Relaxed structures from a DFT study of atomic Ir adsorbed on Al/Ir-terminated IrAl(110) precovered with 5.9 AlCl per nm²

They can include metastable forms and reference structures, such as a clean host or a free molecule. Learned potentials proposed many of the starting structures, and made any amorphous part.

A slab (Al38Cl6Ir33), relaxed in rev-vdW-DF2 with the first 32 atoms held:
77
Lattice="10.4141 0 0 -3.4714 9.8185 0 0 0 22.5" pbc="T T F"
Ir 0.868 1.227 6
Al 3.471 1.227 6
Ir 6.075 1.227 6
Al 8.678 1.227 6
Al 0 3.682 6
Ir 2.603 3.682 6
Al 5.207 3.682 6
Ir 7.81 3.682 6
Ir -0.868 6.136 6
Al 1.736 6.136 6
Ir 4.339 6.136 6
Al 6.943 6.136 6
Al -1.736 8.591 6
Ir 0.868 8.591 6
Al 3.471 8.591 6
Ir 6.075 8.591 6
Al 0 0 8.126
Ir 2.603 0 8.126
Al 5.207 0 8.126
Ir 7.81 0 8.126
Ir -0.868 2.455 8.126
Al 1.736 2.455 8.126
Ir 4.339 2.455 8.126
Al 6.943 2.455 8.126
Al -1.736 4.909 8.126
Ir 0.868 4.909 8.126
Al 3.471 4.909 8.126
Ir 6.075 4.909 8.126
Ir -2.603 7.364 8.126
Al 0 7.364 8.126
Ir 2.603 7.364 8.126
Al 5.207 7.364 8.126
Ir 0.863 1.23 10.215
Ir 6.076 1.227 10.238
Ir 2.606 3.697 10.236
Ir -0.865 6.135 10.248
Ir 4.347 6.134 10.229
Al 1.749 6.152 10.246
Al -1.738 8.579 10.25
Ir 0.851 8.61 10.237
Ir 6.082 8.573 10.237
Al 3.489 1.236 10.262
Al 8.672 1.223 10.276
Al -0.003 3.683 10.258
Al 5.201 3.669 10.273
Ir 7.82 3.66 10.252
Al 6.936 6.127 10.265
Al 3.476 8.597 10.264
Al 1.734 2.46 12.322
Ir 2.605 7.32 12.332
Ir 2.572 0.004 12.393
Ir 7.84 0.058 12.376
Ir 4.312 2.376 12.401
Al 8.667 4.849 12.357
Ir 0.945 4.892 12.364
Ir 6.069 4.93 12.357
Al 0.033 7.411 12.399
Ir 7.751 7.387 12.404
Al -3.463 9.808 12.356
Ir -0.831 2.443 12.475
Al 6.879 2.473 12.509
Al 3.531 4.861 12.51
Al 5.14 7.414 12.516
Al 1.8 9.771 12.496
Al 6.981 5.896 14.334
Ir -0.815 6.042 14.331
Al 8.771 0.984 14.429
Al 3.303 1.39 14.387
Al 0.109 3.711 14.433
Al 1.693 6.422 14.434
Al -1.565 8.572 14.439
Cl 1.723 2.684 15.74
Cl 7.038 9.377 15.658
Cl 0.057 9.66 16.031
Cl 8.039 1.867 16.234
Cl 7.886 5.802 16.339
Cl 2.776 6.262 16.264

A slab (Al38Cl6Ir33), relaxed in rev-vdW-DF2 with the first 32 atoms held:
77
Lattice="10.4141 0 0 -3.4714 9.8185 0 0 0 22.5" pbc="T T F"
Ir 0.868 1.227 6
Al 3.471 1.227 6
Ir 6.075 1.227 6
Al 8.678 1.227 6
Al 0 3.682 6
Ir 2.603 3.682 6
Al 5.207 3.682 6
Ir 7.81 3.682 6
Ir -0.868 6.136 6
Al 1.736 6.136 6
Ir 4.339 6.136 6
Al 6.943 6.136 6
Al -1.736 8.591 6
Ir 0.868 8.591 6
Al 3.471 8.591 6
Ir 6.075 8.591 6
Al 0 0 8.126
Ir 2.603 0 8.126
Al 5.207 0 8.126
Ir 7.81 0 8.126
Ir -0.868 2.455 8.126
Al 1.736 2.455 8.126
Ir 4.339 2.455 8.126
Al 6.943 2.455 8.126
Al -1.736 4.909 8.126
Ir 0.868 4.909 8.126
Al 3.471 4.909 8.126
Ir 6.075 4.909 8.126
Ir -2.603 7.364 8.126
Al 0 7.364 8.126
Ir 2.603 7.364 8.126
Al 5.207 7.364 8.126
Ir 0.862 1.229 10.241
Ir 6.065 1.235 10.232
Al 8.679 1.223 10.24
Al 0.015 3.704 10.247
Ir 7.794 3.697 10.244
Ir -0.873 6.149 10.229
Ir 4.354 6.108 10.236
Ir 0.846 8.587 10.22
Ir 6.058 8.614 10.234
Al 3.458 1.22 10.281
Ir 2.638 3.674 10.265
Al 5.203 3.685 10.298
Al 1.728 6.14 10.251
Al 6.938 6.138 10.269
Al -1.74 8.595 10.268
Al 3.462 8.585 10.252
Ir 9.493 2.486 12.308
Ir 7.779 7.318 12.348
Ir 2.61 7.394 12.332
Al 5.179 7.375 12.335
Al 1.729 9.79 12.327
Ir 7.793 0.035 12.441
Al 1.776 2.492 12.382
Al 6.94 2.466 12.35
Ir 0.831 4.933 12.355
Al 8.669 4.929 12.428
Ir -0.841 9.816 12.387
Ir 4.366 2.437 12.534
Ir 6.04 4.913 12.528
Al 3.412 4.964 12.527
Al 6.946 9.723 12.484
Al -0.009 7.382 12.588
Ir 0.774 1.371 14.345
Al 0.221 3.69 14.344
Al 3.557 0.922 14.442
Al 8.719 1.333 14.398
Al 6.887 6.415 14.424
Al 3.384 8.485 14.359
Al 5.373 3.573 14.516
Cl 7.205 2.441 15.736
Cl 1.781 9.404 15.737
Cl 4.956 7.651 15.756
Cl 7.946 5.924 16.211
Cl 2.256 1.023 16.258
Cl 4.29 4.121 16.272

A slab (Al38Cl6Ir33), relaxed in rev-vdW-DF2 with the first 32 atoms held:
77
Lattice="10.4141 0 0 -3.4714 9.8185 0 0 0 22.5" pbc="T T F"
Ir 0.868 1.227 6
Al 3.471 1.227 6
Ir 6.075 1.227 6
Al 8.678 1.227 6
Al 0 3.682 6
Ir 2.603 3.682 6
Al 5.207 3.682 6
Ir 7.81 3.682 6
Ir -0.868 6.136 6
Al 1.736 6.136 6
Ir 4.339 6.136 6
Al 6.943 6.136 6
Al -1.736 8.591 6
Ir 0.868 8.591 6
Al 3.471 8.591 6
Ir 6.075 8.591 6
Al 0 0 8.126
Ir 2.603 0 8.126
Al 5.207 0 8.126
Ir 7.81 0 8.126
Ir -0.868 2.455 8.126
Al 1.736 2.455 8.126
Ir 4.339 2.455 8.126
Al 6.943 2.455 8.126
Al -1.736 4.909 8.126
Ir 0.868 4.909 8.126
Al 3.471 4.909 8.126
Ir 6.075 4.909 8.126
Ir -2.603 7.364 8.126
Al 0 7.364 8.126
Ir 2.603 7.364 8.126
Al 5.207 7.364 8.126
Ir 0.869 1.22 10.24
Ir 6.077 1.227 10.228
Al -0.009 3.682 10.245
Ir 2.583 3.702 10.232
Al 5.2 3.68 10.248
Ir 7.809 3.674 10.242
Ir -0.882 6.146 10.229
Ir 4.332 6.142 10.236
Ir 0.871 8.609 10.239
Ir 6.09 8.569 10.247
Al 3.477 1.225 10.262
Al 8.67 1.229 10.271
Al 6.933 6.135 10.264
Al 1.751 6.151 10.262
Al -1.735 8.598 10.269
Al 3.473 8.6 10.291
Ir 4.328 2.409 12.329
Al 1.758 2.461 12.332
Ir 6.073 4.948 12.339
Al -0.001 7.364 12.31
Ir 7.834 0.092 12.382
Ir 9.495 2.524 12.377
Ir 0.836 4.927 12.405
Al 8.671 4.905 12.4
Ir 2.578 7.304 12.406
Ir -0.797 9.753 12.441
Al 6.909 9.768 12.354
Al 6.869 2.506 12.517
Al 3.513 4.862 12.485
Ir 7.81 7.347 12.493
Al 5.121 7.416 12.466
Al 1.811 9.783 12.531
Ir 0.787 1.209 14.3
Al 6.834 5.973 14.346
Al 3.384 1.547 14.398
Al 0.471 3.575 14.418
Al 1.574 6.322 14.389
Al 8.68 1.196 14.465
Al -1.631 8.512 14.468
Cl 0.038 7.5 15.745
Cl 1.75 4.74 16.076
Cl 7.652 1.717 16.246
Cl -2.698 9.389 16.228
Cl 4.038 1.422 16.404
Cl 6.973 5.801 16.437

A slab (Al38Cl6Ir33), relaxed in rev-vdW-DF2 with the first 32 atoms held:
77
Lattice="10.4141 0 0 -3.4714 9.8185 0 0 0 22.5" pbc="T T F"
Ir 0.868 1.227 6
Al 3.471 1.227 6
Ir 6.075 1.227 6
Al 8.678 1.227 6
Al 0 3.682 6
Ir 2.603 3.682 6
Al 5.207 3.682 6
Ir 7.81 3.682 6
Ir -0.868 6.136 6
Al 1.736 6.136 6
Ir 4.339 6.136 6
Al 6.943 6.136 6
Al -1.736 8.591 6
Ir 0.868 8.591 6
Al 3.471 8.591 6
Ir 6.075 8.591 6
Al 0 0 8.126
Ir 2.603 0 8.126
Al 5.207 0 8.126
Ir 7.81 0 8.126
Ir -0.868 2.455 8.126
Al 1.736 2.455 8.126
Ir 4.339 2.455 8.126
Al 6.943 2.455 8.126
Al -1.736 4.909 8.126
Ir 0.868 4.909 8.126
Al 3.471 4.909 8.126
Ir 6.075 4.909 8.126
Ir -2.603 7.364 8.126
Al 0 7.364 8.126
Ir 2.603 7.364 8.126
Al 5.207 7.364 8.126
Ir 0.889 1.216 10.25
Ir 6.098 1.227 10.225
Ir 2.599 3.68 10.229
Ir 7.801 3.692 10.241
Ir -0.902 6.145 10.232
Al 1.729 6.119 10.245
Ir 4.324 6.147 10.243
Ir 0.853 8.603 10.226
Al 3.479 8.603 10.244
Al 3.459 1.231 10.263
Al 8.68 1.241 10.263
Al -0.003 3.686 10.255
Al 5.195 3.69 10.258
Al 6.928 6.13 10.273
Al -1.736 8.6 10.275
Ir 6.08 8.594 10.267
Al 5.193 0.02 12.342
Ir 4.289 2.401 12.333
Ir 9.519 2.433 12.344
Ir 0.869 4.958 12.344
Al -0.011 7.364 12.335
Ir 2.532 7.423 12.322
Al 0.012 0.013 12.411
Ir 6.086 4.936 12.362
Al 5.182 7.435 12.395
Ir 2.588 0.001 12.518
Ir 7.781 0.053 12.469
Al 1.67 2.505 12.507
Al 6.855 2.519 12.462
Al 3.461 4.804 12.487
Al -1.696 4.853 12.503
Ir -2.589 7.354 12.47
Al 6.736 6.157 14.348
Ir 4.144 6.311 14.35
Al 3.704 1.331 14.441
Al 8.759 1.4 14.363
Al 1.651 6.108 14.382
Al 3.362 8.608 14.417
Al -1.597 8.478 14.477
Cl 5.389 0.047 15.711
Cl -0.061 7.062 15.716
Cl 2.787 2.236 16.136
Cl -2.851 9.073 16.113
Cl 5.693 5.891 16.277
Cl 8.454 1.813 16.404
